Simulation summary

According to HSE06, an isolated sheet of ordered MoS0.5Te1.5 (#12) (4-layer) has a calculated band gap of 1.01 eV. At the evGW0@PBEsol level, Cs2BrClF12 (R-3) shows a calculated band gap of 7.29 eV. At the r2SCAN level, Zr2TiGa2 intermetallic (#127) shows a calculated band gap of 0.00 eV. At the HSE06 level, the (001) surface of Rh4Ni intermetallic (#71) (19.7 Å thin film) shows a calculated band gap of 0.00 eV. At the HSE06 level, the (11-20) surface of rubidium lithium tin chloride RbLiSnCl6 (#149) (9.7 Å thin film) shows a calculated band gap of 2.76 eV. At the HSE06+D3(BJ) level, an isolated sheet of HfZrS2Se2 (#12) (2-layer) shows a calculated band gap of 1.45 eV. At the HISS level, MgTaIrZn intermetallic (#216) shows a calculated band gap of 0.38 eV. According to MS0, Ge2Bi2Se5 (P-3m1) has a calculated band gap of 0.54 eV. At the PBEsol+DMFT level, the (100) surface of NiAgCu2 intermetallic (#139) (9.3 Å thin film) shows a calculated band gap of 0.00 eV. At the SG4 level, Ca6Zn5Sn intermetallic (#71) shows a calculated band gap of 0.00 eV. At the PBEsol level, the (100) surface of Au2Ag intermetallic (#62) (5.8 Å thin film) shows a calculated band gap of 0.00 eV. According to HSE06, the (010) surface of titanium tungsten niobium oxide TiW2NbO8 (#35) (10.3 Å thin film) has a calculated band gap of 0.00 eV.